K₂Ni₂S₄Sr [C2/m, monoclinic] / PBEsol+DMFT / largest lasting moment of a d shell in the paramagnet: 0.465 μB / largest instantaneous moment of a d shell: 1.141 μB / mass enhancement of the quasiparticles: 1.616